Calculated properties

Formula & System & Functional & Remark & Result \\
\hline
gaseous Nb(O)Me⁻ & quartet, anion of: methyloxoniobium & ωB97X-D3(BJ) & a ground state's spin is unsure & zero-point energy 0.967 eV; lowest harmonic wavenumber 108 cm-1; highest harmonic wavenumber 3076 cm-1 \\
the reaction Ru(Me-amd)2(CO)2(g) + 2 SiH3Cl(g) → RuSi(s) + 2 CH3NCCH2(g) + SiCl2(g) + 2 HCN(g) + 2 CO(g) + 6 H2(g) & Me-amd: N,N'-dimethylacetamidinate & r2SCAN+rVV10//rev-vdW-DF2 & this method missed its lab check, putting depositions too far uphill & electronic reaction energy 9.94 eV; reaction free energy with each gas at 1 bar (200 °C) 2.07 eV; reaction free energy with each gas at 1 bar (300 °C) 0.69 eV; reaction free energy with each gas at 1 bar (400 °C) -0.69 eV \\